Calculated properties

| formula | system | functional | remark | result |
|---|---|---|---|---|
| gas-phase reaction cyclo[C(CH3)CH2CH2CH2CH2CH] → cyclo[C(CH3)CHCH2CH2CH2CH] + H | - | RPBE//PBE0-D3(BJ) | not checked against measurements | enthalpy change for the reaction at 298 K 322.6 kJ mol⁻¹ |
| formation of [Si(C2H3O2)2(OH)3]⁻ and H2O from [Si(C2H3O2)(OH)4]⁻ and C2H4O2 in aqueous media | ligand, in any protonation state: acetate | PBE0-D3(BJ)/SMD//B3LYP-D4 with no outer waters | not checked against measurements, and ωB97M-V/SMD's mean absolute error on binding constants is 8.1 log units | base-10 logarithm of the equilibrium constant at 25 °C 1.5 |
| breakdown of WO(C2H5)Cl3 already adsorbed on tungsten (110) into WOCl3* and C2H5* | - | optB88-vdW//rev-vdW-DF2 | this method puts whole depositions too far uphill | ΔrE for separately adsorbed species -0.97 eV |
| underdense amorphous InGaZnO4 of density 4.75 g/cm³ | O atom (bonded to 1 In, 2 Ga and 1 Zn; 3.90 Å from the defect) at interstitial H (charge +1; as a hydroxyl; nearest metals Zn at 2.5 Å, In at 2.6 Å, Zn at 2.6 Å, In at 2.8 Å and In at 3.0 Å) | LAK on r2SCAN geometries | such values missed their lab check; a learned potential made the glass | ¹⁷O quadrupolar coupling constant C_Q -3.21 MHz |